First-principles data

Task: estimate the r2SCAN meta-GGA result for TmYb2B2O6 (space group C2/m).
Answer: M_tot (excl. Tm 4f) 0.00 μB per formula unit